ZrS$_{2}$, 2D sheet, untwisted bilayer, S over a subsurface S site of the other layer by rSCAN → E$_{vac}$ − E$_{VBM}$ 6.74 eV
HgPbTe$_{2}$, 2D sheet, untwisted bilayer, Te facing a hollow of the other layer by hybrid DFT (HSE06) (remark: doubtful: the k-mesh, or the interpolation on it, may be too coarse) → E$_{vac}$ − E$_{VBM}$ 5.13 eV
GaSe, sheet, two layers, turned 180°, Se over a hollow by hybrid DFT (HSE06) → E$_{vac}$ − E$_{VBM}$ 5.88 eV
MoTe$_{2}$, 2D sheet, untwisted bilayer, Te facing a hollow of the other layer by hybrid DFT (HSE06) (remark: doubtful) → E$_{vac}$ − E$_{VBM}$ 5.13 eV
HfSe$_{2}$, 2D sheet by rSCAN → E$_{vac}$ − E$_{VBM}$ 6.72 eV
WSSe, 2D sheet, bilayer, 0° twist, Se atop S by vdW-DF (remark: doubtful) → E$_{vac}$ − E$_{VBM}$ 5.96 eV
InSbSe$_{2}$Te, 2D sheet, bilayer, 0° twist, Te atop Se by PBE+D3(BJ) (remark: doubtful) → E$_{vac}$ − E$_{VBM}$ 5.62 eV
Zn$_{2}$PI, 2D sheet, bilayer, 0° twist, I atop P by hybrid DFT (HSE06) (remark: doubtful) → E$_{vac}$ − E$_{VBM}$ 4.89 eV
PbI$_{2}$, 2D sheet, bilayer, 180° twist, I on top of I by DFT (LDA) → E$_{vac}$ − E$_{VBM}$ 6.23 eV
GeC, 2D sheet, bilayer, 0° twist, C atop Ge by hybrid DFT (HSE06) (remark: doubtful) → E$_{vac}$ − E$_{VBM}$ 5.00 eV
InS, 2D sheet, bilayer, parallel stacking, S over S by hybrid DFT (HSE06) → E$_{vac}$ − E$_{VBM}$ 6.71 eV
MoS$_{2}$, 2D sheet, double layer, interlayer rotation 180°, S at the Mo top site by DFT (LDA) → E$_{vac}$ − E$_{VBM}$ 5.64 eV
SbBiSeTe2, sheet, two layers, turned 180°, Te over Te by PBE+D3(BJ) (remark: doubtful) → E$_{vac}$ − E$_{VBM}$ 4.91 eV
CdSc2Se4, sheet by r²SCAN+rVV10 → E$_{vac}$ − E$_{VBM}$ 5.67 eV
In$_{2}$TeSe, 2D sheet by DFT (PBE) (remark: doubtful) → E$_{vac}$ − E$_{VBM}$ 5.27 eV
BiSbTe3, sheet by PBE+D3 (remark: doubtful) → E$_{vac}$ − E$_{VBM}$ 5.16 eV
SiSSe, sheet, two layers, parallel, Se over Se by PBE+D3(BJ) (remark: doubtful) → E$_{vac}$ − E$_{VBM}$ 5.87 eV
GeSc2Se2Te2, sheet by DFT (LDA) (remark: doubtful) → E$_{vac}$ − E$_{VBM}$ 5.29 eV
WS$_{2}$, 2D sheet, bilayer, 180° twist, S on top of S by r²SCAN+rVV10 → E$_{vac}$ − E$_{VBM}$ 5.72 eV
Bi$_{2}$MnTe$_{4}$, 2D sheet by DFT (LDA) → E$_{vac}$ − E$_{VBM}$ 4.87 eV
HfS2, sheet, two layers, parallel, S over S by DFT (LDA) → E$_{vac}$ − E$_{VBM}$ 6.38 eV
PtSSe, 2D sheet, bilayer, 180° twist, Se on top of Se by PBE+D3(BJ) (remark: doubtful) → E$_{vac}$ − E$_{VBM}$ 5.85 eV
BeSiCS, 2D sheet, bilayer, 0° twist, S atop Be by PBE+D3(BJ) (remark: doubtful) → E$_{vac}$ − E$_{VBM}$ 4.90 eV
MoSSe, 2D sheet, bilayer, 0° twist, Se atop Mo by DFT (PBEsol) (remark: doubtful) → E$_{vac}$ − E$_{VBM}$ 5.94 eV
GaS, sheet, two layers, parallel, S over Ga by DFT (LDA) → E$_{vac}$ − E$_{VBM}$ 6.12 eV
WSeTe, 2D sheet, bilayer, 0° twist, Se atop W by HSE06@PBE (remark: doubtful) → E$_{vac}$ − E$_{VBM}$ 4.28 eV
GaInSeTe, 2D sheet, bilayer, 0° twist, Se atop Te by r²SCAN+rVV10 (remark: doubtful) → E$_{vac}$ − E$_{VBM}$ 5.10 eV
GaInSTe, 2D sheet by hybrid DFT (HSE06) (remark: doubtful) → E$_{vac}$ − E$_{VBM}$ 5.71 eV
InSe, 2D sheet, double layer, 180° relative rotation, Se facing a hollow of the other layer by r²SCAN+rVV10 → E$_{vac}$ − E$_{VBM}$ 5.91 eV
SnSe$_{2}$, 2D sheet by PBE+D3 → E$_{vac}$ − E$_{VBM}$ 5.79 eV
BiScSe$_{2}$Te, 2D sheet, untwisted bilayer, Te over deeper-lying Se by DFT (LDA) (remark: doubtful) → E$_{vac}$ − E$_{VBM}$ 6.39 eV
InBiSeTe$_{2}$, 2D sheet, bilayer, 0° twist, Te atop In by PBE+D3(BJ) (remark: doubtful) → E$_{vac}$ − E$_{VBM}$ 5.43 eV